Simulation summary

compound	symmetry	system	theory	remark	surface energy [J/m2]
InAl2N2As	P3m1	(11-20) surface, 5.2 Å film	r2SCAN+D3(BJ)	-	1.06
Fe3CoPdNi (010)	Amm2, No. 38	d_slab = 3.6 Å	AM05	doubtful: it includes the strain energy of another functional's geometry	2.69
Si2CGe (11-20)	R3m, No. 160	d_slab = 8.3 Å	PBE	doubtful: it includes the strain energy of another functional's geometry	0.35
Hf3Ge2 (100)	P4/mbm, No. 127	d_slab = 3.5 Å	rVV10	doubtful: it includes the strain energy of another functional's geometry	2.19